We ran r2SCAN on HSE06 geometries on the S_N-O_N complex in boron nitride in F-43m (charge +1, spin 1/2, about Cs symmetry, nucleus: O with 3 B at 1.54 to 1.55 Å, part of the defect, 2.11 Å from the atom with the most spin) (remark: this charge is never the stable one) and found that its e²qQ/h for ¹⁷O is 6.96 MHz and its atomic spin population (Voronoi partitioning) is 0.076 electrons.